First-principles data

isotropic Eliashberg theory in r2SCAN run on Th₂PdC₂ [I4/mmm] finished: superconducting transition temperature from isotropic Eliashberg theory = 0.0 K
isotropic Eliashberg theory in r2SCAN run on Li₂MgPb [Fm3̄m] finished: superconducting transition temperature from isotropic Eliashberg theory = 0.3 K
isotropic Eliashberg theory in PBEsol run on LiMg₂Zr [P4/mmm] finished: superconducting transition temperature from isotropic Eliashberg theory = 2.5 K
isotropic Eliashberg theory in PBEsol run on Ac₃Sn [Pm3̄m] finished: superconducting transition temperature from isotropic Eliashberg theory = 2.8 K
isotropic Eliashberg theory in PBEsol run on SrAu₃Be [P4mm] finished: superconducting transition temperature from isotropic Eliashberg theory = 0.7 K
isotropic Eliashberg theory in PBEsol run on Ba₃Pd₂ [R3̄m] finished: superconducting transition temperature from isotropic Eliashberg theory = 0.0 K
isotropic Eliashberg theory in PBEsol run on Mg₃PbO [Pm3̄m] finished: superconducting transition temperature from isotropic Eliashberg theory = 0.0 K
isotropic Eliashberg theory in PBEsol run on PdGaSb [F4̄3m] finished: superconducting transition temperature from isotropic Eliashberg theory = 1.0 K